DFT results

Within DD-RSH-CAM, phosphorus incorporated on the selenium sublattice in ordered Mg₀.₂₅Zn₀.₇₅Se (#215) (an ordered alloy) (remark: this method missed its lab check on levels) is found to have an emission width at 300 K (electron capture at charge 0) of 0.41 eV.